Simulation summary

crystal  space group  system  theory  result  experiment
PtCa3Sb2  Pnma  -  r2SCAN+rVV10  formation energy -1.2 eV atom⁻¹  -
tetragonal ZrOS  P4/nmm  -  HSE06+D3  formation energy -2.8 eV atom⁻¹  -
Y3N2  R-3m  -  r²SCAN  density 5.29 g/cm^3; E_compound − E_competing phases 31 meV atom⁻¹; E_coh per atom 5.92 eV atom⁻¹; D(E_F) 0.40 per eV per atom  -
orthorhombic PdS2  Pbca  -  optB86b-vdW  density 4.95 g/cm^3; E_compound − E_competing phases -26 meV atom⁻¹; D(E_F) 0.07 per eV per atom  density = 4.75 g/cm³
ZnDyPO  R-3m  -  HSE  density 6.93 g/cm^3; E_compound − E_competing phases -33 meV atom⁻¹  -
CdMg2O3  P-3m1  -  r²SCAN  shear modulus G 90 GPa; modulus of elasticity 227 GPa  -
Al2NiSe4  P-3m1  -  HSE  calculated direct gap E_g^dir 2.30 eV  -
(10-10) Zn3Zr surface  P63/mmc  slab: large  RPBE  OH adsorption energy (RPBE) -0.42 eV  -